At the r²SCAN with semicore states level, a Ga atom (bonded to 5 O at 1.83 to 2.31 Å) in melt-quenched amorphous InGaZnO₄ (quench rate 3 K/ps) (melt-quench model no. 1, without defects) (remark: such values missed their lab check; a learned potential made the glass) shows a gallium-71 quadrupolar coupling C_Q of 17.1 MHz.